Simulation summary

PET-MAD-S 1.6 (machine-learned potential) predicts that Ga3Al2N2P3 (I-4m2) has an elastic modulus C44 of 87.83 GPa, a Poisson's ratio ν_H in the Hill approximation of 0.244, an empirical-model Hv of 10.37 GPa, a v_L (polycrystal) of 7.138 km/s, a speed of sound (shear waves, polycrystal) of 4.154 km/s and a Debye temperature derived from elastic moduli of 544.2 K.

r2SCAN+rVV10 predicts that ZrHf2SSe5 (P3m1) (at a pressure of 1 GPa) has a lowest zone-center optical phonon frequency (negative if imaginary) of 21.30 1/cm.

PET-MAD-S 1.6 (machine-learned potential) gives Sc3Sb (Pm-3n) a v_L (polycrystal) of 4.778 km/s, a speed of sound (shear waves, polycrystal) of 2.617 km/s and a Debye temperature derived from elastic moduli of 307.6 K.

r2SCAN+D4+SOC gives Hg3BiClI2 (Pm) a formation enthalpy of -0.40 eV/atom.

PBEsol predicts that CsRbO (F-43m) (remark: without LO-TO splitting) has a highest phonon wavenumber at q = 0 (without LO–TO splitting) of 155 1/cm.

MS2 gives LaCuSn (F-43m) a V/N of 24.7 Å³ per atom.

LDA predicts that TiWMo2Si8 (Pmmm) has a DOS within ~0.4 eV of E_F of 0.253 states/eV per atom.

rVV10 predicts that Sr2CdI6 (C2/m) (remark: without LO-TO splitting) has a highest phonon wavenumber at q = 0 (without LO–TO splitting) of 147 1/cm.